Calculated properties

amorphous InGaZnO$_{4}$ (a-InGaZnO$_{4}$), 19 O atoms (those within 4 Å of the defect) at an O vacancy holding two H (charge 0; as two H on metals; the missing O was bonded to 2 In and 1 Zn; nearest metals In at 2.0 Å, In at 2.4 Å, Zn at 3.2 Å, Ga at 3.3 Å and Ga at 3.6 Å) by r2SCAN meta-GGA (remark: not checked against measurements; a learned potential made the glass) -> mean initial-state O 1s binding-energy shift (relative to the same atoms without the defect) 0.00 eV